Calculated properties

Task: estimate the LAK on r²SCAN geometries result for an O atom (bonded to 4 In; 3.81 Å from the defect) at an O vacancy (charge 0; the missing O was bonded to 1 In, 1 Ga and 2 Zn; nearest metals Ga at 1.6 Å, Zn at 1.9 Å, Zn at 2.5 Å, In at 2.5 Å and Ga at 3.5 Å) in amorphous InGaZnO4 cooled from the melt at 3 K/ps (remark: such values missed their lab check; a learned potential made the glass).
Answer: oxygen-17 quadrupolar coupling C_Q 1.72 MHz